GGA-PBEsol predicts that a (010)-oriented O4SiSn surface (Cmmm) (6.4 Å slab) has a computed direct gap Eg,dir of 1.733 eV. PBE+D3(BJ) gives a (11-20)-oriented GaInPSb surface (P3m1) (4.3 Å slab) a computed direct gap Eg,dir of 1.552 eV.